Calculated properties

DFT (r2SCAN) run on tetragonal Ca₂ScNi₇P₃ (I4̄m2) finished: mean net atomic charge of Ca from Bader analysis = 1.38 e, mean net atomic charge of Sc from Bader analysis = 1.53 e, mean net atomic charge of Ni from Bader analysis = -0.26 e, mean net atomic charge of P from Bader analysis = -0.81 e
r2SCAN+rVV10 run on orthorhombic Si(NH₃)₂F₄·2NH₃ (Cmce) finished: formation energy relative to the convex hull = 0.0 meV/atom, E_coh = 3.82 eV per atom, density = 1.60 g/cm³
DFT (r2SCAN) run on monoclinic Tl₂Cr₂TeS₆ (C2/m) finished: V/N = 23.6 Å^3/atom
DFT (r2SCAN) run on SnW2O8 (P2/c) finished: pressure derivative of the band gap = 30.3 meV/GPa, theoretical band gap volume deformation potential = -3.53 eV, theoretical hydrostatic deformation potential of the lowest direct gap (dE/d ln V) = -3.16 eV, incompressibility K = 116 GPa